{"formula": "bare W(110)", "case": "one impact of a neutral 25 eV Cl atom, incident along the normal, aimed at a point 0.1 Å from the highest W atom, on a line that passes 0.10 Å from W at the top and 1.48 Å from W 2.1 Å below the top, slab at 0 K, at the moment of the greatest force on the projectile", "xc": "r2SCAN molecular dynamics", "remark": "one trajectory, not a mean", "F_net on the projectile [eV/Å]": 103.2, "projectile–W nearest-neighbor distance [Å]": 1.42, "depth z of the projectile (z = 0 at the topmost host atom, z > 0 below) [Å]": -1.39, "projectile kinetic energy [eV]": 0.85}
{"formula": "Cl-passivated 2×1 Si(100) surface with each dimer atom capped by a single Cl", "case": "one impact of a neutral 50 eV Ar atom, incident at 75° from the normal, on a line that passes 1.52 Å from Cl 1.9 Å above the top and 0.90 Å from Cl 1.9 Å above the top, slab at 0 K, at the moment of the greatest force on the projectile", "xc": "r2SCAN molecular dynamics", "remark": "one trajectory, not a mean", "F_net on the projectile [eV/Å]": 17.5, "projectile–Cl nearest-neighbor distance [Å]": 1.85, "depth z of the projectile (z = 0 at the topmost host atom, z > 0 below) [Å]": -3.44, "projectile kinetic energy [eV]": 43.18}